DFT results

Formula & Theory & Remark & Result \\
\hline
BaAgP(10-12) (P6_3/mmc) grown on SrGa4O7(100) (C2/c) & r²SCAN+rVV10 with HSE06 band edges & - & VBM of BaAgP relative to SrGa4O7 4.09 eV; CBM of BaAgP relative to SrGa4O7 0.446 eV \\
CdS(100) (F-43m) grown on NdB3O6(10-1) (C2/c) & r²SCAN+rVV10 with HSE06 band edges & 4f levels left out & VBM of CdS relative to NdB3O6 2.40 eV; CBM of CdS relative to NdB3O6 -2.94 eV \\
B6As(10-11) (R-3m) grown on Cu2O(110) (Pn-3m), coincidence cell 3 & r²SCAN+rVV10 with HSE06 band edges & - & VBM of B6As relative to Cu2O -0.865 eV; CBM of B6As relative to Cu2O 0.574 eV \\
CsAuCl3(100) (I4/mmm) grown on ZrO2(100) (P4_2/nmc), coincidence cell 4 & r²SCAN+rVV10 with HSE06 band edges & - & VBM of CsAuCl3 relative to ZrO2 0.837 eV; CBM of CsAuCl3 relative to ZrO2 -4.02 eV \\
SrTiO3(110) (Pm-3m) grown on Si3Ge(112) (P-4m2) [diamond structure (110)] & r²SCAN+rVV10 with HSE06 band edges & - & VBM of SrTiO3 relative to Si3Ge -3.23 eV; CBM of SrTiO3 relative to Si3Ge -0.717 eV \\
Fd-3m Si(100) on R-3 BaSnF6(01-12), fit 3 & r²SCAN+rVV10 with HSE06 band edges & - & VBM of Si relative to BaSnF6 6.13 eV; CBM of Si relative to BaSnF6 -0.507 eV \\
PtS2(0001) (P-3m1) grown on Al2O3(0001) (R-3c) & r²SCAN+rVV10 with HSE06 band edges & - & VBM of PtS2 relative to Al2O3 1.26 eV; CBM of PtS2 relative to Al2O3 -5.74 eV \\
MgH2(100) (P4_2/mnm) grown on Ag2SiS3(001) (P2_1/c) & r²SCAN+rVV10 with HSE06 band edges & - & VBM of MgH2 relative to Ag2SiS3 -1.34 eV; CBM of MgH2 relative to Ag2SiS3 1.03 eV \\